tetragonal HfVPd2Ni4Ge4 [I4mm] by PBE (remark: doubtful: it includes the strain energy of another functional's geometry) → E_mix (ref. HfPdNi2Ge2 and VPdNi2Ge2, both P4mm) 9.048 meV atom⁻¹